DFT results

## cubic BAs [F-43m], Mn replacing B (MnB)
DD-RSH-CAM results
shortest Mn–As bond length, q = +1: 2.35 angstrom
manganese displacement from the lattice site in the +1 charge state: 0.05 angstrom
shortest Mn–As bond length, q = 0: 2.32 angstrom
manganese displacement from the lattice site in the 0 charge state: 0.02 angstrom
shortest Mn–As bond length, q = -1: 2.30 angstrom
manganese displacement from the lattice site in the -1 charge state: 0.04 angstrom